Calculated properties

| formula | case | functional | remark | XPS chemical shift of Al 2p3/2 from the substrate component [eV] |
|---|---|---|---|---|
| pristine (0001) facet of α-phase Al2O3 | surface Al atom (bonded to 3 O, and to F of the adsorbate; 0.2 Å above the adsorbate-free surface's top heavy atom) beside intact adsorbed CF4, θ = 0.73 nm⁻² | HSE06 ΔSCF on r2SCAN+rVV10 geometries | its lab check passed, but had no case like this | 0.48 |